Calculated properties

ZnNdPO [R-3m], electrons in the conduction band; r2SCAN with spin–orbit coupling; Seebeck coefficient at 600 K and a carrier concentration of 1e+18 cm⁻³ -687 μV K⁻¹; Seebeck coefficient at 600 K and a carrier concentration of 1e+19 cm⁻³ -489 μV K⁻¹; Seebeck coefficient at 600 K and a carrier concentration of 1e+20 cm⁻³ -293 μV K⁻¹; Seebeck coefficient at 600 K and a carrier concentration of 1e+21 cm⁻³ -114 μV K⁻¹
Ga₂NiSc [Cmcm]; r2SCAN; rms displacement u_rms of Sc along [100] at T = 298 K 0.079 Å; RMS atomic displacement (Sc, b axis, 298 K) 0.077 Å; √⟨u_c²⟩ of Sc at 298 K 0.084 Å; rms displacement u_rms of Ni along [100] at T = 298 K 0.071 Å; RMS atomic displacement (Ni, b axis, 298 K) 0.078 Å; √⟨u_c²⟩ of Ni at 298 K 0.081 Å
Ga₂TeSe₂ [I4₁md], electrons in the conduction band; r2SCAN with spin–orbit coupling; Seebeck coefficient at 600 K and a carrier concentration of 1e+18 cm⁻³ -612 μV K⁻¹; Seebeck coefficient at 600 K and a carrier concentration of 1e+19 cm⁻³ -415 μV K⁻¹; Seebeck coefficient at 600 K and a carrier concentration of 1e+20 cm⁻³ -228 μV K⁻¹; Seebeck coefficient at 600 K and a carrier concentration of 1e+21 cm⁻³ -80 μV K⁻¹
MgH₄C₄O₆ [C2/c], electrons in the conduction band; HSE06 with spin–orbit coupling; Seebeck coefficient at 300 K and a carrier concentration of 1e+18 cm⁻³ -716 μV K⁻¹; Seebeck coefficient at 300 K and a carrier concentration of 1e+19 cm⁻³ -518 μV K⁻¹; Seebeck coefficient at 300 K and a carrier concentration of 1e+20 cm⁻³ -319 μV K⁻¹; Seebeck coefficient at 300 K and a carrier concentration of 1e+21 cm⁻³ -122 μV K⁻¹
Ag₆SrF₈ [R-3], hole carriers; HSE06 with spin–orbit coupling (remark: The holes are so heavy that they may hop rather than move in bands, which the calculation assumes); Seebeck coefficient at 900 K and a carrier concentration of 1e+18 cm⁻³ 931 μV K⁻¹; Seebeck coefficient at 900 K and a carrier concentration of 1e+19 cm⁻³ 733 μV K⁻¹; Seebeck coefficient at 900 K and a carrier concentration of 1e+20 cm⁻³ 534 μV K⁻¹; Seebeck coefficient at 900 K and a carrier concentration of 1e+21 cm⁻³ 338 μV K⁻¹
CaGeTe₂ [Pm]; r2SCAN and r2SCAN+rVV10 (remark: signs depend on the cell's orientation); electronic part of the linear electro-optic coefficient r62 -11.3 pm/V; electronic part of the linear electro-optic coefficient r33 9.81 pm/V; electronic part of the linear electro-optic coefficient r11 -5.67 pm/V; electronic part of the linear electro-optic coefficient r21 -8.60 pm/V; electronic part of the linear electro-optic coefficient r31 0.33 pm/V; electronic part of the linear electro-optic coefficient r13 -0.38 pm/V
barium tetragermanate [P321]; r2SCAN; Ba-projected ⟨ωph⟩ 89 cm^-1; Ge-projected ⟨ωph⟩ 294 cm^-1; O-projected ⟨ωph⟩ 490 cm^-1
MgAl2Si2 [P-3m1]; r2SCAN; TCR at 300 K 0.39 % per K; resistivity ρ at T = 77 K 9.8 μΩ cm; resistivity of a 8 nm nanowire along the most favorable of the three axes at 300 K 120 μΩ cm; current-weighted carrier mean free path ℓ (300 K) 11 nm; τ_Drude (300 K) 20 fs; electronic thermal conductivity κe at 300 K estimated using the Wiedemann-Franz law 10 W/m-K
paraelectric antimony sulfoiodide, hole carriers; HSE06 with spin–orbit coupling; Seebeck coefficient at 600 K and a carrier concentration of 1e+18 cm⁻³ 709 μV K⁻¹; Seebeck coefficient at 600 K and a carrier concentration of 1e+19 cm⁻³ 510 μV K⁻¹; Seebeck coefficient at 600 K and a carrier concentration of 1e+20 cm⁻³ 315 μV K⁻¹; Seebeck coefficient at 600 K and a carrier concentration of 1e+21 cm⁻³ 142 μV K⁻¹
Ba3Sc2O5F2 [I4/mmm]; r2SCAN; specific isochoric heat capacity cv at T = 298 K 0.413 kJ/(kg K)
FeVAsO6 [P42nm], at 300 K; r2SCAN+U; lattice thermal conductivity κL 13 W/m-K; isotopically pure κph 13 W/m-K; lattice thermal conductivity at a grain size of 100 nm 8.4 W/m-K; thermal diffusivity of the lattice 4.4 mm²/s; heat capacity at constant volume (Cv) 3.03 MJ/(m³ K); heat-capacity-weighted anharmonic linewidth (% of frequency) 1.6
C₃H₅N₅O₃Zn [Cc]; r2SCAN+rVV10 and r2SCAN (remark: signs depend on the cell's orientation); piezoelectric stress coefficient e31 0.23 C/m²; piezoelectric stress coefficient e32 -0.06 C/m²; piezoelectric stress coefficient e33 -0.13 C/m²; piezoelectric stress coefficient e35 0.24 C/m²
rutile vanadium dioxide; r2SCAN+U; one-dimensional r.m.s. amplitude of vibration of vanadium atoms at 298 K 0.069 Å; one-dimensional r.m.s. amplitude of vibration of oxygen atoms at 298 K 0.072 Å
Cu₂EuNaF₈ [I422]; r2SCAN; magnetic moment 0.67 μ_B/atom
CuLaSrO₄ [I4mm]; r2SCAN; magnetic moment 0.00 μ_B/atom
AgCuAl2Te4 [I-4], holes; r2SCAN with spin–orbit coupling; Seebeck coefficient at 900 K and a carrier concentration of 1e+18 cm⁻³ 652 μV K⁻¹; Seebeck coefficient at 900 K and a carrier concentration of 1e+19 cm⁻³ 454 μV K⁻¹; Seebeck coefficient at 900 K and a carrier concentration of 1e+20 cm⁻³ 265 μV K⁻¹; Seebeck coefficient at 900 K and a carrier concentration of 1e+21 cm⁻³ 115 μV K⁻¹
HP-potassium triborate, at 300 K; r2SCAN; cubic anharmonic force as a percentage of the harmonic force at classical thermal displacements 11; four-phonon percentage of the total scattering rate of heat-carrying phonons 16; percentage of lattice thermal conductivity from wave-like tunnelling 20
Ba2Si3O8 [P21]; r2SCAN; switching energy barrier ΔE (upper limit) 105 meV/atom; polar double-well depth (upper bound) 42.4 meV/atom; intrinsic coercive field Ec (upper bound) 213 MV/cm; total-energy difference E(nonpolar reference) − E(polar) 42.4 meV/atom
Al₂GaScO₆ [C2/c], hole carriers; HSE06 with spin–orbit coupling; Seebeck coefficient at 600 K and a carrier concentration of 1e+18 cm⁻³ 763 μV K⁻¹; Seebeck coefficient at 600 K and a carrier concentration of 1e+19 cm⁻³ 564 μV K⁻¹; Seebeck coefficient at 600 K and a carrier concentration of 1e+20 cm⁻³ 367 μV K⁻¹; Seebeck coefficient at 600 K and a carrier concentration of 1e+21 cm⁻³ 178 μV K⁻¹
genthelvite (Be₃Zn₄Si₃O₁₂S); r2SCAN (remark: signs depend on the cell's orientation); Pockels coefficient r41 0.57 pm/V
AgGaSeS [Cc], electrons; HSE06 with spin–orbit coupling; Seebeck coefficient at 900 K and a carrier concentration of 1e+18 cm⁻³ -404 μV K⁻¹; Seebeck coefficient at 900 K and a carrier concentration of 1e+19 cm⁻³ -215 μV K⁻¹; Seebeck coefficient at 900 K and a carrier concentration of 1e+20 cm⁻³ -76 μV K⁻¹
W₂CuErO₈ [P-1]; r2SCAN; εs 17.9
monoclinic hafnium oxide, hole carriers; r2SCAN with spin–orbit coupling; Seebeck coefficient at 300 K and a carrier concentration of 1e+18 cm⁻³ 683 μV K⁻¹; Seebeck coefficient at 300 K and a carrier concentration of 1e+19 cm⁻³ 485 μV K⁻¹; Seebeck coefficient at 300 K and a carrier concentration of 1e+20 cm⁻³ 290 μV K⁻¹; Seebeck coefficient at 300 K and a carrier concentration of 1e+21 cm⁻³ 107 μV K⁻¹
CuLi₂Sb [F-43m]; r2SCAN; Li-projected ⟨ωph⟩ 302 cm^-1; Cu-projected ⟨ωph⟩ 106 cm^-1; Sb-projected ⟨ωph⟩ 115 cm^-1